{"compound": "Co/Ir(2 ML)/Ru(0001) (single adatom, pseudomorphic film)", "method": "r2SCAN+rVV10", "remark": "this method missed its lab check on metal adatoms; the program warned about an electronic state; the added element's arrangement is assumed", "E_ads (vs. isolated atom, negative = bound) [eV]": -4.273}
{"compound": "isolated Os atom adsorbed on the basal plane of single-layer 1T-PtSe2", "method": "rev-vdW-DF2", "remark": "the same calculation in r2SCAN+rVV10 missed its lab check on metal adatoms; the adatom is metastable, as it's lower once it enters or rearranges the surface; functionals disagree on its spin", "E_ads (vs. isolated atom, negative = bound) [eV]": -3.768}